Co2WAl [Fm-3m], (211) surface
functional: DFT-r2SCAN
surface energy: 2.90 J/m²

Cd2SiO4 [Fddd], (010) surface
functional: DFT-r2SCAN
surface energy: 0.96 J/m²

TaW<sub>4</sub> [I4/m, no. 87]
functional: DFT-PBEsol
computed band gap: 0.00 eV

γ-Sr<sub>3</sub>WO<sub>6</sub>
functional: DFT-HSE06
computed band gap: 4.57 eV